DFT results

SnGe3 [R3m], (11-20) surface, 4.2 Å film, hydrogen-capped / DFT-LDA / surface energy relative to the bulk and H2 molecules 0.191 J/m²